Calculated properties

With r²SCAN, we obtain for O-doped 4H-SiC (P6₃mc, 1.3×10²¹ cm⁻³, 2.78% of C sites substituted) (periodic array of neutral dopants, site beside 4 Si (quasi-cubic), at the undoped r2SCAN lattice, second-lowest competing form, site symmetry m) (remark: not checked against measurements) an energy relative to the preferred form with site symmetry m of 0.13 eV, an average O nearest-neighbor distance of 2.015 Å, a shortest bond length around O of 1.787 Å, a largest distance from O to a nearest neighbor of 2.593 Å and an off-site displacement of the oxygen atom of 0.53 Å.